First-principles data

According to optB86b-vdW on r²SCAN geometries, Ge diffusion by exchange with a vacancy in titanium trialuminide [I4/mmm] (occupying the Al lattice site, associated with a missing Al atom) (remark: not checked against measurements) has a solute-vacancy binding energy (positive if they attract) of 0.12 eV. According to optB86b-vdW on r²SCAN geometries, Ti migration by the vacancy mechanism in NiAl [Pm-3m] (on Ni's site, paired with a vacancy of Ni) (remark: not checked against measurements) has a solute-vacancy binding energy (positive if they attract) of 0.17 eV. According to PBEsol on r²SCAN geometries, Sn diffusion by exchange with a vacancy in ruthenium aluminide [Pm-3m] (occupying the Ru lattice site, associated with a missing Ru atom) (remark: not checked against measurements; may not be converged with the cell's size) has a solute-vacancy binding energy (positive if they attract) of 0.23 eV. According to PBEsol on r²SCAN geometries, Na migration by the vacancy mechanism in CuAl2 [I4/mcm] (on Al's site, paired with a vacancy of Al) (remark: not checked against measurements) has a solute-vacancy binding energy (positive if they attract) of 1.01 eV.